First-principles data

polar orthorhombic (Pca21) HfO2, (111) film at 0% biaxial strain; r2SCAN+rVV10; CN_eff(Hf) 6.8; d_mean(Hf), bond length 2.132 Å; CN_eff(O) 3.4; d_mean(O), bond length 2.131 Å